Computed values

1. MgCp2 adsorbed on W(110), with half a layer of O in threefold hollows (2×1), coverage 0.88 per nm², intact: vdW-DF2 (remark: partly dissociated, with a bond stretched by over 18%) shortest bond from adsorbate Mg to surface O 2.13 Å